r2SCAN meta-GGA predicts that near-interfacial V_O in a stack of nitrided SiO2 on the polar basal planes of 4H-SiC (0.4 Å into the amorphous SiO2 from interface 1, the Si face, (0001), of 4H-SiC against nitrided SiO2, total charge 0, reaction: Si-Si + NH3 → Si-NH2 + H-Si) (remark: one path at one site in one model; an end point may not be fully relaxed; may include a change elsewhere in the stack; not checked against measurements) has a saddle-point energy relative to the neutral site and NH3 at infinite separation of 0.69 eV and an EFS − E(site⁰) − E(NH3, gas) of -0.67 eV.

rev-vdW-DF2 predicts that a bilayer of HfSSe (Se-Hf-S from the bottom) on SnS2 in AbC BcA stacking (sites lettered from the bottom, anions in capitals, strained to a common lattice) (remark: not checked against measurements) has a valence band edge Ev relative to the vacuum above the top surface of -5.897 eV and a CBM vs. vacuum (top surface) of -5.393 eV.

DD-PBE0 on HSE06 geometries gives the Zr–Ti complex (Zr_{Hf}–Ti_{Hf}) in ferroelectric orthorhombic HfO2 (charge -1, spin 1/2, about C1 symmetry, nucleus: Ti with 7 O at 2.03 to 2.39 Å, part of the defect and with the most spin) (remark: the electron may be partly the host's own) a spin-up minus spin-down electron count in the atom's Voronoi cell of 0.905 electrons.

PBEsol ΔSCF on r2SCAN geometries predicts that the vacancy–Sc complex (V_{Al}–Sc_{Al}) in wurtzite AlN (charge -3, atom: Sc with 5 N at 1.94 to 2.65 Å, part of the defect) (remark: such values missed their lab check, which had only other elements) has a Sc 2p core-level shift with respect to Sc_Al in the 0 charge state of -1.62 eV.

B3LYP-D4/C-PCM with no outer waters gives aqueous [TeO(C2HO4)2(OH)3]⁻ (octahedral, singlet, ligand bound by 2 carboxyl O, protonated at carboxyl O ×2; ligand, in any protonation state: oxalate) a length of the shortest bond between Te and a carboxyl O of the ligand of 2.173 angstrom, a longest Te–O(carboxyl) bond length of 2.198 angstrom, a r(Te-oxo) of 1.836 angstrom, a minimum tellurium–oxygen bond length to an OH ligand of 1.952 angstrom and a d_max(Te–OH) of 1.962 angstrom.

ωB97M-V//ωB97X-D3(BJ) predicts that gaseous GaMe2(py) (name: dimethyl(pyridine)gallium) (remark: not checked against measurements; a ground state's spin is unsure; spin-contaminated) has an adiabatic EA of 0.39 eV.

LAK on r2SCAN geometries predicts that a Zn atom (bonded to 4 O; to 5 O without the defect; 2.00 Å from the defect) at an O vacancy holding one H (charge -1; as H on metal; the missing O was bonded to 1 In and 3 Zn; nearest metals In at 1.6 Å, Zn at 2.0 Å, Zn at 2.0 Å, Zn at 2.2 Å and Zn at 3.1 Å) in amorphous In-Ga-Zn oxide (In:Ga:Zn = 2:1:3) (remark: such values missed their lab check; a learned potential made the glass; it may ionize in a larger cell; metals trap two of the electrons, and in HSE06 such forms are almost never as stable as charge +1) has a C_Q (e²qQ/h) of ⁶⁷Zn of -21.5 MHz.

HSE06 hybrid DFT predicts that a single As vacancy near where Al2O3 meets the In-terminated (001) face of InAs (2.0 Å into the InAs from interface 1, the upper cation-terminated (001) face of InAs against Al2O3, at a site bonded to 4 In) (remark: one site in one model; includes a wider rearrangement of the stack; the defect moves or rebonds away from this site; a charge may be bound only by the small cell; this method missed its lab check) has a U_eff (q = -1) of 0.84 eV.

PBEsol on r2SCAN+rVV10 geometries gives (111)-oriented polar orthorhombic Hf0.5Zr0.5O2 (space group Pca2_1) between short-circuited (0001)-oriented ruthenium electrodes (6 cation planes thick, ordered alloy, hcp Ru strained to fit the film, abrupt single-domain model, polarization counted from cubic fluorite, with Mo in place of the metal of the electrode's first plane at its top interface, polarized away from the top interface) (remark: not checked against measurements) a top-interface electron Schottky barrier shift with respect to the unmodified interface of -0.58 eV.

r2SCAN meta-GGA gives a complex of vanadium substituting for Si and Sc substituting for Si in 4H-SiC (on the quasi-cubic site of Si and the quasi-cubic site of Si, net spin 1 μB at charge -1 and 2 μB at charge -2) (remark: the pair isn't bound at some charges; such values missed their lab check) an E_rel (q = -1, from the q = -2 geometry) of 0.35 eV, a Huang–Rhys S of the final charge state -1 after a vertical transition at the geometry of charge state -2 of 4.5, an effective vibrational quantum ħΩ at charge -1 along the generalized coordinate Q between charge states -1 and -2 of 69 meV, an E_rel (q = -2, from the q = -1 geometry) of 0.34 eV, a Huang–Rhys S of the final charge state -2 after a vertical transition at the geometry of charge state -1 of 4.5 and an effective vibrational quantum ħΩ at charge -2 along the generalized coordinate Q between charge states -1 and -2 of 66 meV.

HSE06 (partly with r2SCAN force constants) + T-matrix and Boltzmann transport gives Cu substituting for Mg (Cu_{Mg}) in rock-salt MgO (neutral, 1 unpaired electron) (remark: the same calculation in r2SCAN missed its lab check; leaves out scattering by the defect's spin or reorientation; from a small supercell, whose images affect the defect strongly) a κL at 300 K with 1 × 10¹⁷ defects/cm³ of 54.8 W/(m·K), a lattice thermal conductivity κL (300 K, 1e18 defects/cm³) of 54.6 W/(m·K), a phononic thermal conductivity at 300 K with 1 × 10¹⁹ defects per cubic centimetre of 52.6 W/(m·K), a lattice thermal conductivity κL (300 K, 1e20 defects/cm³) of 41.9 W/(m·K) and a κ_lat(300 K) at a defect concentration of 1×10²¹ cm⁻³ of 21.2 W/(m·K).

rev-vdW-DF2 predicts that the reaction SiH2Cl2* → SiH2Cl* + Cl* on Co/Si-terminated CoSi(100) precovered with 3.4 CH2CHCH2 per nm² (1.17 nm² cell) (remark: the saddle has no imaginary mode on a rigid slab; the layer rearranges into a higher form than its reference, and a lower one may exist) has a Si–Cl distance in the transition state, breaking bond of 3.07 angstrom, a net Bader charge on the adsorbate in the activated complex of -0.61 e and a ZPE correction to the forward barrier of 0.01 eV.

RPBE + harmonic transition-state theory on rescaled r2SCAN geometries and vibrations predicts that Ar diffusing interstitially in Ru1 Si1 (space group #221) (at rest Ar takes a site of Si and pushes that atom out, under 1 bar of Ar, as if the solution stayed dilute and no compound formed) (remark: not checked against measurements; the small cell strains the interstitial, raising its energy; the small cell strains the saddle, raising its energy) has a common logarithm of the permeability coefficient in atoms per metre per second at 100 °C of -181.5, a common logarithm of the permeability coefficient in atoms per metre per second at 400 °C of -93.8 and a common logarithm of the permeability coefficient in atoms per metre per second at 800 °C of -53.2.

r2SCAN meta-GGA predicts that an O atom (neighbours In at 2.14 Å (which has 5 O), In at 2.21 Å (6 O), In at 2.37 Å (6 O), In at 2.46 Å (5 O), In at 2.65 Å (4 O); 2.51 Å from the defect) at an O vacancy holding one H (charge 0; as H on metal; the missing O was bonded to 4 In; nearest metals In at 2.4 Å, In at 2.5 Å, In at 2.5 Å, In at 2.5 Å and In at 2.6 Å) in non-crystalline In2O3 (remark: not checked against measurements; a learned potential made the glass; it may ionize in a larger cell; this form is never the stable one in HSE06) has an isotropic ¹⁷O hyperfine constant a_iso of -55.8 MHz, a principal value of A(¹⁷O) with the smallest magnitude of -39.7 MHz, an oxygen-17 principal hyperfine parameter A of intermediate magnitude of -40.1 MHz and a largest-magnitude principal value of the ¹⁷O hyperfine tensor of -87.5 MHz.

harmonic transition-state theory on RPBE//rev-vdW-DF2 predicts that the surface reaction HCOOH_ads → COOH_ads + H_ads on Ru(0001) with 5.9 × 10¹⁴ cm⁻² of preadsorbed CO (1.02 nm² cell) (remark: the barrier may be too high, as the path starts above the reactants' lowest state; any barrier to entering the layer is left out) has a log10 of the reactive uptake coefficient at 300 °C, excluding site blocking by the layer of -10.5.

rev-vdW-DF2 gives the band of the umbrella of CH3 bonded to three Mo (mixed with the antisymmetric deformation of CH3 bonded to three Mo; one mode per cell) at the reacting site before the step Me* + H* → CH4 (earlier: CH4 dissociates at a bond to H) on clean Mo(110) (1.1 nm² cell) (remark: such values missed their lab check in r2SCAN+rVV10) a wave number (harmonic) of 1219 1/cm.

r2SCAN meta-GGA gives a Zn atom (with a share of the trapped electrons; neighbours O at 1.99, 2.02 and 2.05 Å; nearest metal In at 2.74 Å; 3.77 Å from the defect) at interstitial H (charge -1; as a hydroxyl; nearest metals Zn at 2.4 Å, Zn at 2.5 Å, Zn at 2.7 Å, Zn at 2.8 Å and In at 2.8 Å) in amorphous indium zinc oxide with an atomic In:Zn ratio of 1:5 (remark: such values missed their lab check; a learned potential made the glass; it may ionize in a larger cell; metals trap two of the electrons, and in HSE06 such forms are almost never as stable as charge +1; includes a lasting rearrangement of the glass) a C_Q (e²qQ/h) of ⁶⁷Zn of 13.4 MHz and a quadrupole asymmetry parameter η of 0.19.

ωB97M-V/SMD//B3LYP-D4 gives F⁻-induced Si–O bond scission in the SiO2 model cluster Si(OSiH3)F2-OSiH3 in water (6 further explicit waters, etchant at 1 mol/L, associative path) (remark: this method missed its lab check) a reactant complex (RC) electronic energy relative to infinitely separated reactants of -55.9 kJ mol⁻¹, an electronic energy ΔE of the first TS (formation of the silicon-fluorine bond) with the isolated reactants as zero of -56.9 kJ mol⁻¹, an electronic energy of the first intermediate (adduct) relative to the separated reactants of -83.5 kJ mol⁻¹, an electronic energy of the second transition state (formation of the Si–O bond) with respect to the isolated reactants of -57.6 kJ mol⁻¹, an electronic energy of the second reaction intermediate (adduct) measured from the reactants at infinite separation of -83.5 kJ mol⁻¹ and a TS3 electronic energy relative to the sum of the isolated reactant energies (2-fold H transfer) of -48.1 kJ mol⁻¹.

RPBE on r2SCAN geometries gives vacancy-assisted Ge migration in C1 Mo1 (space group #187) (on C's site, paired with a vacancy of C) (remark: the same calculation in r2SCAN missed its lab check) an activation energy of diffusion at a fixed vacancy concentration of 2.37 eV.

HSE06 on r2SCAN geometries predicts that an O atom (bonded to 2 Ga and 1 Zn; 3.02 Å from the defect) (the lower in coupling of 2 such) at an O vacancy holding two H (charge 0; as two H on metals; the missing O was bonded to 2 Ga and 1 Zn; nearest metals Ga at 1.8 Å, Ga at 2.1 Å, Zn at 2.1 Å, Ga at 3.5 Å and Zn at 3.7 Å) in amorphous Ga-Zn oxide (Ga:Zn = 1:1) (remark: such values missed their lab check; a learned potential made the glass) has a ¹⁷O C_Q of 4.70 MHz.

r2SCAN molecular dynamics predicts that a primary F recoil in Al1 F3 (α-AlF3 structure, bonded to 2 Al, 176-atom cell at 0 K, kicked along [-0.58 -0.37 0.94 1], 82° from pointing at a bonded neighbour, on a line that passes 0.9 Å from the F atom 2.8 Å ahead, one trajectory after a recoil of 18.8 eV) has an E_kin of the PKA at 340.91 fs of 0.10 eV.

HSE06 hybrid DFT predicts that oxygen vacancy in amorphous In–Sn–O (In:Sn = 9:1) (mean over 5 sites with 3 In + 1 Sn around the O site) (remark: a learned potential made the glass; probably too shallow; leaves out levels buried in the valence band; some of its traps are shallow in r2SCAN, and may ionise in a larger cell) has an EKS − E_CBM for the filled defect level, q = 0 of -0.90 eV.

harmonic transition-state theory on RPBE//rev-vdW-DF2 predicts that the surface reaction SiF4_ads → SiF3_ads + F_ads on single-crystal Pt(111) has a log10 of the backward rate constant in site⁻¹ s⁻¹ at 300 °C and unit coverages of 9.7 and a log10 of the fraction of gas-phase collisions with the surface that lead to reaction at 300 °C of -17.9.

r2SCAN with HSE06 band edges predicts that Pd substituting for Al (Pd_{Al}) in ordered Ga0.875Al0.125As (space group #216) (an ordered alloy) (remark: spin-orbit coupling matters here, and is left out; less sure for a partly filled d or f shell) has a (0/-1) level relative to the valence band maximum of 0.70 eV and a (0/-1) level's depth below the conduction band minimum of 0.79 eV.

RPBE//rev-vdW-DF2 predicts that the reaction Rh(MeCp)(chd)* + O* → Rh(cyclo[C(CH2)CHCHCHCH])(chd)* + OH* on Rh(111) precovered with 7.6 O per nm² (1.57 nm² cell, chd: 1,3-cyclohexadiene) (remark: includes a transfer of charge that depends on the cell, and is probably overstated; the layer has a lower arrangement that the search missed; the layer rearranges into a higher form than its reference, and a lower one may exist; the search may have missed a lower arrangement of the layer) has an energy barrier measured from the isolated adsorbed reactants of 1.60 eV.

r2SCAN + transition-state theory predicts that the V_O+H complex in a-InSnO with In:Sn = 1:1 (mean over sites) (remark: a learned potential made the glass; not checked against measurements) has a log10(k/s⁻¹) for the lowest-barrier M–H → hydroxyl conversion at 100 °C, q = +1 of 3.4, a log10(k/s⁻¹) for the lowest-barrier M–H → hydroxyl conversion at 250 °C, q = +1 of 6.2 and a log10(k/s⁻¹) for the lowest-barrier M–H → hydroxyl conversion at 400 °C, q = +1 of 7.8.

optB88-vdW on rev-vdW-DF2 geometries predicts that an ordered monolayer of the phosphonic acid C12H27O3P (R-PO(OH)2 → RPO3H* + H*, R = dodecyl, H* on a surface anion) on bare tetragonal SrTiO3(001), SrO-ended (4.95 molecules per nm², 3 per cell) (remark: not checked against measurements) has a ΔE_rxn per molecule (vs uncoated surface + gas, negative if favourable) of -4.25 eV.

LAK on r2SCAN geometries gives a Zn atom (bonded to 4 O at 1.93 to 2.05 Å) in amorphous In-Zn oxide (In:Zn = 1:1) (defect-free, quenched sample 6) (remark: such values missed their lab check; a learned potential made the glass) a C_Q (e²qQ/h) of ⁶⁷Zn of 18.0 MHz.

r2SCAN+rVV10 predicts that one triplet O2 molecule in glassy Zr2Al2O7 (at one cell's lowest site, centred 1.73 Å from the nearest atom of the undisturbed glass, closest contact O to O 2.46 Å, at rest) (remark: a learned potential made the glass; bonds of the glass change; the search can miss sites where the gas takes an electron or reacts) has a harmonic vibrational frequency of the guest's highest mode with the glass atoms frozen of 1480 1/cm, a guest harm. vib. freq. (2nd highest, glass fixed) of 250 1/cm, a harmonic vibrational frequency of the guest's 3rd highest mode with the glass atoms frozen of 220 1/cm, a harmonic vibrational frequency of the guest's 4th highest mode with the glass atoms frozen of 200 1/cm, a harmonic vibrational frequency of the guest's 5th highest mode with the glass atoms frozen of 160 1/cm and a harmonic vibrational frequency of the guest's 6th highest mode with the glass atoms frozen of 130 1/cm.

HSE06 on r2SCAN geometries predicts that a Zn atom (bonded to 4 O and 1 H; to 5 O without the defect; 2.00 Å from the defect) at an O vacancy holding one H (charge -1; as H on metal; the missing O was bonded to 2 Ga and 1 Zn; nearest metals Ga at 1.7 Å, Zn at 2.0 Å, Ga at 2.5 Å, Zn at 3.0 Å and Ga at 3.1 Å) in amorphous gallium zinc oxide with an atomic Ga:Zn ratio of 2:1 (remark: such values missed their lab check; a learned potential made the glass; metals trap two of the electrons) has a C_Q (e²qQ/h) of ⁶⁷Zn of 33.1 MHz.

detailed balance with unit sticking on RPBE//rev-vdW-DF2 gives AlCl2I* on Al-terminated D0₂₃ (tI16) ZrAl3(110) (remark: the same calculation in rev-vdW-DF2 missed its lab check on binding energies) a log10 of the desorption rate constant in s⁻¹ at 200 °C of 2.7, a log10 of the desorption rate constant in s⁻¹ at 300 °C of 5.2 and a log10 of the desorption rate constant in s⁻¹ at 400 °C of 6.9.

harmonic transition-state theory on RPBE//rev-vdW-DF2 gives the reaction IrF* → Ir* + F* on Al/Ir-terminated IrAl(110) precovered with 15.6 Al per nm² (1.02 nm² cell) (remark: no saddle, as the path falls straight to the products) a log10 of the forward rate constant in s⁻¹ at 200 °C of 7.7, a log10 of the forward rate constant in s⁻¹ at 300 °C of 8.5 and a log10 of the forward rate constant in s⁻¹ at 400 °C of 9.1.